Crystal	Space group	Case	Method	Remark	Result
bilayer of HfSSe (Se-Hf-S from the bottom) on HfSSe (S-Hf-Se from the bottom) in AbC BcA stacking	-	stacking listed bottom to top, anions in uppercase	optB86b-vdW	not checked against measurements	VBM energy with the top-side vacuum level set to zero -5.822 eV; conduction band minimum relative to the top vacuum level -5.223 eV
borosilicate glass with an atomic ratio B:Si = 4:15 (modeled as Si₃₀B₈O₇₂)	-	one N2 molecule	PBE0-D3(BJ) on r²SCAN+rVV10 geometries	not checked against measurements; the glass is a bond-switching model	E(host + gas) − E(host) − E(free gas) at the most stable site (median of 5 cells) -0.30 eV
amorphous oxide with a metal composition of In:Ga:Zn = 4:1:1	-	Ga atom (with a share of the trapped electrons; neighbours O at 1.86, 1.91 and 1.96 Å; nearest metal In at 2.78 Å; 4.8 Å from the defect) at an O vacancy holding one H (charge -1; as H on metal; the missing O was bonded to 3 In; nearest metals In at 2.0 Å, In at 2.1 Å, In at 2.3 Å, In at 3.1 Å and In at 3.3 Å)	HSE06 on r²SCAN geometries	such values missed their lab check; a learned potential made the glass; metals trap two of the electrons, and in HSE06 such forms are almost never as stable as charge +1; includes a lasting rearrangement of the glass	⁷¹Ga quadrupolar coupling constant C_Q 16.9 MHz; asymmetry parameter of the nuclear quadrupole interaction 0.63
C out-diffusion at Si-terminated ZrSi₂(021)	-	axes c < a < b, 1.6 C atoms/nm², from its most stable site 2.58 to 5.16 Å deep to that up to 2.58 Å deep	rev-vdW-DF2	not checked against measurements	overall energy barrier without zero-point correction 0.84 eV; ZPE(TS) − ZPE(IS) -0.04 eV; attempt frequency ν0 (T = 300 °C) 9.9e+12 s⁻¹
MgZnO₂:Al (space group Pmc2₁) with Al substituting 12.5% of Mg, [Al_Mg] = 2.6×10²¹ cm⁻³	-	ordered-alloy model without spin-orbit coupling, periodic arrangement of neutral dopant atoms, undoped bulk r2SCAN cell dimensions	LAK on r²SCAN geometries	not checked against measurements	impurity scattering potential for electrons (rms matrix element times cell volume) at q = 0.96 Å⁻¹ and 1.88 eV from the conduction band edge 16 eV Å³
Si(100)-(2×1) with the dangling bond of each dimer atom saturated by H	-	band of the skeletal bend at CH bonded to two C and Hf (mixed with the bend of CH bonded to two C and Hf; the highest in wavenumber of 3 such; 2 modes per cell) at the reacting site after the step Si-H* + Hf(MeCp)2Me(OMe) → Si-Hf(MeCp)2(OMe)* + CH4, cell covering 1.2 square nanometres	rev-vdW-DF2	not checked against measurements; the product may have lower forms	infrared band strength per cell for out-of-plane polarisation 6.5 km/mol
clean Ru(0001)	-	band of the umbrella of CH3 bonded to two Ru (mixed with the antisymmetric deformation of CH3 bonded to two Ru; one mode per cell) at the reacting site after the step AlMe3 → AlMe2* + Me*, cell covering 1.0 square nanometres	r²SCAN+rVV10	not checked against measurements; the product may have lower forms	infrared band strength per cell for out-of-plane polarisation 2.8 km/mol
amorphous In2O3	-	O atom (bonded to 3 In; 3.81 Å from the defect) at interstitial H (charge +1; as a hydroxyl; nearest metals In at 2.5 Å, In at 2.6 Å, In at 2.7 Å, In at 2.8 Å and In at 2.9 Å)	LAK on r²SCAN geometries	such values missed their lab check; a learned potential made the glass	C_Q(¹⁷O) 4.09 MHz
Cl diffusion into the Ni/Si-terminated NiSi(111) surface	-	axes b < a < c, 1.3 Cl atoms/nm², from its most stable site on the surface to that 2.15 to 4.3 Å deep	rev-vdW-DF2 + harmonic transition-state theory	not checked against measurements; a whole plane shifted sideways, so it may depend on the slab's size; rough, as the saddle is mainly a motion of other atoms; the saddle leads to a state with a displaced host atom	log₁₀[k(200 °C)/s⁻¹] -61.4; log₁₀[k(300 °C)/s⁻¹] -48.6; log₁₀[k(400 °C)/s⁻¹] -39.6
α-cristobalite SiO₂ (101) with silanol number αOH = 4.9 nm⁻² (single silanols)	-	Cl atom (in Cl2Zr; bonded to Zr; one of 2 alike) of the adsorbed product of the step O-H* + O-ZrCl3* → (O)2ZrCl2* + HCl (earlier: ZrCl4 binds at O-H and loses Cl as HCl), adsorption density 0.61 nm⁻²	r²SCAN ΔSCF on r²SCAN+rVV10 geometries	not checked against measurements; the product may have lower forms	Cl 2p3/2 core-electron binding energy shift (ΔCEBE) relative to Cl bound to Zr in an isolated ZrCl₄ molecule -1.02 eV; initial-state component of the Cl 2p3/2 binding energy shift with respect to Cl bound to Zr in gaseous ZrCl₄ -0.49 eV; final-state relaxation contribution to the Cl 2p3/2 chemical shift from chlorine bonded to zirconium in the free ZrCl₄ molecule -0.53 eV
protonolysis channel of the gas-phase ZrCl₄ + CH₃CH(CH₃)OH reaction leading to Zr(CH₃CH(CH₃)O)Cl₃ + HCl	-	-	r²SCAN-D4//ωB97X-D3(BJ)	the same calculation in ωB97M-V missed its lab check on activation energies; the saddle lies below the separated products	singlet TS enthalpy relative to isolated reactants (T = 298 K) -15.0 kJ mol⁻¹
gas-phase dissociative electron attachment e⁻ + WO2(OtBu)2 → WO(OtBu)2 + O⁻	-	-	B2GP-PLYP-D3(BJ)//ωB97X-D3(BJ)	not checked against measurements	0 K thermochemical threshold energy 5.74 eV
acidic hydrolysis of Si(OH)₂F-OH at the Si-O bond by H₃O⁺ in aqueous solution	-	extra explicit waters: 3, etchant: 1 M, mechanism: associative	r²SCAN-D4/SMD//B3LYP-D4	this method missed its lab check; in ωB97M-V/SMD it lies below a neighboring minimum, so is no barrier from that side; probably too high, as the hydronium must stay beside the bond	Gibbs energy of activation Δ‡G for TS1 measured from the isolated reactants (formation of the Si-O bond, 25 °C) 57.4 kJ mol⁻¹; ΔG(separated reactants → TS2) at 25 °C (H transfer) 51.6 kJ mol⁻¹; ΔG‡ for H transfer via TS3 measured from the separated reactants at 25 °C 53.0 kJ mol⁻¹
Y substituting for W in amorphous Ta₄₀W₃₅Si₂₅	-	averaged over sites	RPBE on r²SCAN geometries	not checked against measurements; a learned potential made the glass; only 2 sites gave a value	substitutional energy with respect to bulk yttrium and bulk tungsten 1.31 eV
zinc-blende Si₀.₅Ge₀.₅	-	Ag_Si defect, an ordered alloy, charge 0, spin 1/2, about Cs symmetry, nucleus: Si with 4 Ge at 2.38 to 2.40 Å, 4.67 Å from the atom with the most spin, mean of 2 alike	HSE06	not the lowest state that a search found; not HSE06's ground state; may be spin-contaminated; sensitive to the k-mesh; rough, as it's sensitive to the k-mesh; the isotropic part lacks core polarization	²⁹Si isotropic hyperfine coupling constant -11.7 MHz; axial component b of the ²⁹Si hyperfine tensor (A∥ = a + 2b) -3.97 MHz
W₂C	P3̄1m	vanadium at the tungsten position	r2SCAN	not checked against measurements	solution energy of V relative to bulk V and bulk W -1.17 eV
otherwise clean germanium (001)-(2×1) surface	-	reaction PCl2* → PCl* + Cl* (decomposition of an adsorbed fragment; the group's Cl moves to a surface Ge atom that is two bonds from its site, and its P atom bonds to a surface Ge atom that is bonded to its site) at neighbouring atoms of two dimers in one row (Ge-PCl2 and Ge-Cl), cell cross-section 2.56 nm² parallel to the surface	transition-state theory on r²SCAN+rVV10	this method missed its lab check on barriers; a spin crossing wasn't calculated	base-10 logarithm of the barrier-crossing rate constant in s⁻¹ at 300 °C 8.4; base-10 logarithm of the barrier-crossing rate constant in s⁻¹ at 400 °C 9.1; base-10 logarithm of the barrier-crossing rate constant in s⁻¹ at 500 °C 9.6
argutite (GeO₂)	-	Fe_Ge defect, μ_tot(q = +1) = 3 μB, μ_tot(q = 0) = 2 μB	r2SCAN	one charge would lose its carrier to a band; from an extrapolated curve; such values missed their lab check	ΔE_rel at q = +1, initial geometry q = 0 0.58 eV; Huang–Rhys factor for lattice relaxation after the charge-state change 0 → +1, evaluated in charge state +1 8.7
dissociation of adsorbed Al(CH₃)₂Cl₂ into Al(CH₃)₂Cl* and Cl* on Al-terminated ZrAl₃(110) (D0₂₃ structure)	-	-	optB88-vdW//rev-vdW-DF2	this method puts whole depositions too far uphill	energy of reaction with all species adsorbed separately -0.24 eV
4H-SiC	-	S_Si defect, 4H polytype, charge -1, spin 1/2, on the quasi-cubic site of Si, about Cs symmetry, nucleus: C with 4 Si at 1.88 to 1.89 Å, 2.96 Å from the atom with the most spin, mean of 2 alike	PBEsol on HSE06 geometries	-	A_iso(¹³C) 20.3 MHz; dipolar ¹³C hyperfine coupling constant T (A∥ = a_iso + 2T) 0.29 MHz; local spin population from Voronoi analysis 0.012 electrons
abstraction reaction NbI₅ + SiCl₃ → NbI₄ + SiCl₃I in the gas phase	-	-	ωB97X-D3(BJ)	-	partial atomic charge (Hirshfeld) on Nb in product 1 0.40 e; length of the newly formed Si–I bond in the second product 2.39 angstrom; Si–I Mayer bond order in the second product (new bond) 1.24; Hirshfeld charge of the silicon atom in the second product 0.29 e
substitutional B on a threefold-coordinated Si site with three Si neighbors near the HfSiO₄/Si(001) interface	-	0.6 Å from the bottom HfSiO₄/Si(001) interface (interface 2), on the Si side	HSE06	one site in one model	total spin magnetization in charge state -1 1 μ_B; d(B–Si), shortest bond of the B atom, q = -1 2.001 angstrom; intrinsic atomic orbital charge, B atom, q = -1 -0.74 e; largest Hirshfeld atomic magnetic moment, on B, in charge state -1 0.41 μ_B
diffusion of the pair of substitutional Ti and a vacancy on Si sites along the (211) twin boundary in C11b WSi2	-	-	r2SCAN	not checked against measurements	E_seg relative to the same defect in bulk WSi₂ (negative = bound) -1.92 eV
amorphous ternary oxide containing indium and gallium in a mole ratio of 1 to 1	-	O atom (bonded to 3 In and 1 Ga; 3.34 Å from the defect) at an O vacancy (charge 0; the missing O was bonded to 1 In and 2 Ga; nearest metals Ga at 1.5 Å, In at 1.6 Å, Ga at 2.6 Å, Ga at 3.3 Å and In at 3.4 Å)	LAK on r²SCAN geometries	such values missed their lab check; a learned potential made the glass	C_Q(¹⁷O) 1.62 MHz
AlN	-	Hᵢ-Ge_Al associate, charge -1, spin 1/2, about Cs symmetry, nucleus: Al with 4 N at 1.87 to 1.90 Å, 6.23 Å from the atom with the most spin, mean of 2 alike	DD-PBE0 on HSE06 geometries	this charge is never the stable one	aluminum-27 nuclear quadrupole coupling eQV_zz/h 2.28 MHz; local spin population from Voronoi analysis 0.002 electrons
gas-phase ion-pair formation e⁻ + TePhCl → TePh⁺ + Cl⁻ + e⁻	-	-	B2GP-PLYP-D3(BJ)//ωB97X-D3(BJ)	not checked against measurements	0 K thermochemical threshold energy 6.92 eV
gaseous CHF2CF2CH2F	-	name: 1,1,2,2,3-pentafluoropropane	binary-encounter-Bethe (BEB) theory on G0W0 levels//ωB97X-D3(BJ)	not checked against measurements	total electron impact ionisation cross-section at 15 eV 0.139 Å²; total electron impact ionisation cross-section at 20 eV 1.44 Å²; total electron impact ionisation cross-section at 30 eV 4.97 Å²; total electron impact ionisation cross-section at 50 eV 9.01 Å²; total electron impact ionisation cross-section at 70 eV 10.7 Å²; total electron impact ionisation cross-section at 100 eV 11.5 Å²
reaction of the SiGe model cluster SiH(OH)₂-GeH₃ with OH⁻ and N(CH₃)₄⁺ in water that breaks the Si–Ge bond	-	explicit solvation by 3 extra waters, 1 molar etchant in preassociated form, associative channel	ωB97M-V/C-PCM//B3LYP-D4	this method missed its lab check	G(reactant complex) − G(separated reactants) at 25 °C -19.2 kJ mol⁻¹; free energy of activation from the separated reactants to the first transition state at 25 °C (Si–O bond formation with 2 hydrogen transfers) 18.7 kJ mol⁻¹; Gibbs free energy of the first intermediate (adduct) relative to the separated reactants at 25 °C -17.1 kJ mol⁻¹; second-intermediate free energy referenced to the free reactants (bond broken, entering group bonded to the centre, 25 °C) -68.3 kJ mol⁻¹; ΔG‡ for H transfer via TS3 measured from the separated reactants at 25 °C -52.7 kJ mol⁻¹; Gibbs free energy of the product complex relative to the separated reactants at 25 °C -108.6 kJ mol⁻¹
amorphous ZrO₂ on an amorphous Al₂O₃ substrate	-	Zr atom (bonded to 6 O at 1.94 to 2.37 Å; 2.1 Å from the defect's centre; 0.4 Å into the amorphous ZrO2 from the interface) at an O vacancy (charge +2; 0.5 Å into the amorphous Al2O3 from the interface) in a stack	HSE06 ΔSCF	atoms' shifts narrowly missed their lab check; one small model of the interface; includes a wider rearrangement of the stack; not converged with the cell's size	Zr 3d core-level shift relative to the same atom in the defect-free structure 0.41 eV
amorphous ternary oxide containing gallium and zinc in a mole ratio of 2 to 1	-	O atom (neighbours Ga at 1.92 Å (which has 5 O), Ga at 1.94 Å (3 O), Zn at 2.02 Å (4 O), Zn at 2.08 Å (5 O); 2.94 Å from the defect) at an O vacancy holding two H (charge 0; as two H on metals; the missing O was bonded to 2 Ga and 2 Zn; nearest metals Ga at 2.2 Å, Ga at 2.4 Å, Zn at 2.5 Å, Zn at 2.6 Å and Ga at 3.6 Å)	r2SCAN	such values missed their lab check; a learned potential made the glass	C_Q(¹⁷O) -2.81 MHz; asymmetry parameter of the nuclear quadrupole interaction 0.28
amorphous oxide with a metal composition of In:Ga:Zn = 2:3:1	-	Ga atom (bonded to 4 O; 3.64 Å from the defect) at an O vacancy (charge 0; the missing O was bonded to 1 In and 2 Ga; nearest metals In at 1.6 Å, Ga at 1.8 Å, Ga at 2.1 Å, In at 2.9 Å and In at 3.6 Å)	LAK on r²SCAN geometries	such values missed their lab check; a learned potential made the glass	⁷¹Ga quadrupolar coupling constant C_Q -14.9 MHz
gas-phase ion-pair formation e⁻ + Sn(iPr)(NMe2)2 → Sn(iPr)(NMe2)⁻ + NMe2⁺ (rearranged) + e⁻	-	-	B2GP-PLYP-D3(BJ)//ωB97X-D3(BJ)	not checked against measurements	0 K thermochemical threshold energy 6.32 eV